{"formula": "Ba2MgGa7", "sg": "P-4m2", "xc": "r2SCAN", "unscreened plasma frequency [eV]": 3.62, "vF,rms [×10⁵ m/s]": 6.73, "ρ0λ product [×10⁻¹⁶ Ω m²]": 27.3, "lowest plasma frequency ωp [eV]": 2.06, "maximum plasma energy ħω_p [eV]": 4.19, "electrical resistivity times electron mean free path (ρ·λ) for transport along the best axis [×10⁻¹⁶ Ω m²]": 21.3}
{"formula": "NbNi₆Cu", "sg": "P6̄m2, no. 187", "xc": "r2SCAN", "unscreened plasma frequency [eV]": 2.40, "vF,rms [×10⁵ m/s]": 2.14, "ρ0λ product [×10⁻¹⁶ Ω m²]": 21.4, "lowest plasma frequency ωp [eV]": 2.39, "maximum plasma energy ħω_p [eV]": 2.43, "electrical resistivity times electron mean free path (ρ·λ) for transport along the best axis [×10⁻¹⁶ Ω m²]": 19.3}
{"formula": "Cu₅Au₆Zn", "sg": "Immm, no. 71", "xc": "r2SCAN", "unscreened plasma frequency [eV]": 8.39, "vF,rms [×10⁵ m/s]": 11.8, "ρ0λ product [×10⁻¹⁶ Ω m²]": 8.45, "lowest plasma frequency ωp [eV]": 8.06, "maximum plasma energy ħω_p [eV]": 8.71, "electrical resistivity times electron mean free path (ρ·λ) for transport along the best axis [×10⁻¹⁶ Ω m²]": 7.88}
{"formula": "IrPtGe₄", "sg": "I4₁/amd, no. 141", "xc": "r2SCAN", "unscreened plasma frequency [eV]": 5.05, "vF,rms [×10⁵ m/s]": 8.98, "ρ0λ product [×10⁻¹⁶ Ω m²]": 19.2, "lowest plasma frequency ωp [eV]": 4.84, "maximum plasma energy ħω_p [eV]": 5.43, "electrical resistivity times electron mean free path (ρ·λ) for transport along the best axis [×10⁻¹⁶ Ω m²]": 17.0}
{"formula": "SrLa3Rh", "sg": "P63/mmc", "xc": "r2SCAN", "unscreened plasma frequency [eV]": 2.25, "vF,rms [×10⁵ m/s]": 2.64, "ρ0λ product [×10⁻¹⁶ Ω m²]": 30.0, "lowest plasma frequency ωp [eV]": 1.95, "maximum plasma energy ħω_p [eV]": 2.75, "electrical resistivity times electron mean free path (ρ·λ) for transport along the best axis [×10⁻¹⁶ Ω m²]": 20.6}
{"formula": "CaPd₂SbH", "sg": "Cmcm, no. 63", "xc": "r2SCAN", "unscreened plasma frequency [eV]": 3.98, "vF,rms [×10⁵ m/s]": 6.20, "ρ0λ product [×10⁻¹⁶ Ω m²]": 20.4, "lowest plasma frequency ωp [eV]": 2.94, "maximum plasma energy ħω_p [eV]": 4.79, "electrical resistivity times electron mean free path (ρ·λ) for transport along the best axis [×10⁻¹⁶ Ω m²]": 15.2}
{"formula": "YZrBi", "sg": "I4/mmm, no. 139", "xc": "r2SCAN+rVV10", "unscreened plasma frequency [eV]": 2.40, "vF,rms [×10⁵ m/s]": 2.71, "ρ0λ product [×10⁻¹⁶ Ω m²]": 25.5, "lowest plasma frequency ωp [eV]": 1.84, "maximum plasma energy ħω_p [eV]": 2.64, "electrical resistivity times electron mean free path (ρ·λ) for transport along the best axis [×10⁻¹⁶ Ω m²]": 21.4}
{"formula": "CaLa₃", "sg": "R3̄m, no. 166", "xc": "r2SCAN", "unscreened plasma frequency [eV]": 2.51, "vF,rms [×10⁵ m/s]": 2.47, "ρ0λ product [×10⁻¹⁶ Ω m²]": 21.2, "lowest plasma frequency ωp [eV]": 2.43, "maximum plasma energy ħω_p [eV]": 2.55, "electrical resistivity times electron mean free path (ρ·λ) for transport along the best axis [×10⁻¹⁶ Ω m²]": 20.0}
{"formula": "Cu₈Ge₂Si", "sg": "Immm, no. 71", "xc": "r2SCAN", "unscreened plasma frequency [eV]": 5.95, "vF,rms [×10⁵ m/s]": 9.22, "ρ0λ product [×10⁻¹⁶ Ω m²]": 13.3, "lowest plasma frequency ωp [eV]": 5.38, "maximum plasma energy ħω_p [eV]": 6.67, "electrical resistivity times electron mean free path (ρ·λ) for transport along the best axis [×10⁻¹⁶ Ω m²]": 10.6}
{"formula": "HfZr₂Ni₂Pd₂P₄", "sg": "Pm, no. 6", "xc": "r2SCAN", "unscreened plasma frequency [eV]": 1.17, "vF,rms [×10⁵ m/s]": 2.20, "ρ0λ product [×10⁻¹⁶ Ω m²]": 90.7, "lowest plasma frequency ωp [eV]": 0.95, "maximum plasma energy ħω_p [eV]": 1.35, "electrical resistivity times electron mean free path (ρ·λ) for transport along the best axis [×10⁻¹⁶ Ω m²]": 78.0}
{"formula": "Y₃Pd₁₂In", "sg": "P4/mmm, no. 123", "xc": "r2SCAN", "unscreened plasma frequency [eV]": 3.50, "vF,rms [×10⁵ m/s]": 3.93, "ρ0λ product [×10⁻¹⁶ Ω m²]": 18.7, "lowest plasma frequency ωp [eV]": 2.81, "maximum plasma energy ħω_p [eV]": 3.80, "electrical resistivity times electron mean free path (ρ·λ) for transport along the best axis [×10⁻¹⁶ Ω m²]": 16.3}
{"formula": "NbCrB₃", "sg": "Cmcm, no. 63", "xc": "r2SCAN", "unscreened plasma frequency [eV]": 2.72, "vF,rms [×10⁵ m/s]": 2.68, "ρ0λ product [×10⁻¹⁶ Ω m²]": 20.2, "lowest plasma frequency ωp [eV]": 2.57, "maximum plasma energy ħω_p [eV]": 2.93, "electrical resistivity times electron mean free path (ρ·λ) for transport along the best axis [×10⁻¹⁶ Ω m²]": 17.9}
{"formula": "LaRu₂C₂", "sg": "Fddd, no. 70", "xc": "r2SCAN", "unscreened plasma frequency [eV]": 3.42, "vF,rms [×10⁵ m/s]": 3.56, "ρ0λ product [×10⁻¹⁶ Ω m²]": 16.7, "lowest plasma frequency ωp [eV]": 2.62, "maximum plasma energy ħω_p [eV]": 4.15, "electrical resistivity times electron mean free path (ρ·λ) for transport along the best axis [×10⁻¹⁶ Ω m²]": 11.8}
{"formula": "LaRh₄Ir₂", "sg": "I4/mmm, no. 139", "xc": "r2SCAN", "unscreened plasma frequency [eV]": 4.75, "vF,rms [×10⁵ m/s]": 3.32, "ρ0λ product [×10⁻¹⁶ Ω m²]": 8.27, "lowest plasma frequency ωp [eV]": 4.23, "maximum plasma energy ħω_p [eV]": 5.66, "electrical resistivity times electron mean free path (ρ·λ) for transport along the best axis [×10⁻¹⁶ Ω m²]": 6.14}
{"formula": "MoCrIr₆", "sg": "P6̄m2, no. 187", "xc": "r2SCAN", "unscreened plasma frequency [eV]": 5.23, "vF,rms [×10⁵ m/s]": 4.86, "ρ0λ product [×10⁻¹⁶ Ω m²]": 9.48, "lowest plasma frequency ωp [eV]": 4.99, "maximum plasma energy ħω_p [eV]": 5.69, "electrical resistivity times electron mean free path (ρ·λ) for transport along the best axis [×10⁻¹⁶ Ω m²]": 7.80}
{"formula": "TaMn2Ga5", "sg": "I4/mmm", "xc": "r2SCAN", "unscreened plasma frequency [eV]": 3.68, "vF,rms [×10⁵ m/s]": 4.32, "ρ0λ product [×10⁻¹⁶ Ω m²]": 16.9, "lowest plasma frequency ωp [eV]": 3.26, "maximum plasma energy ħω_p [eV]": 3.87, "electrical resistivity times electron mean free path (ρ·λ) for transport along the best axis [×10⁻¹⁶ Ω m²]": 15.1}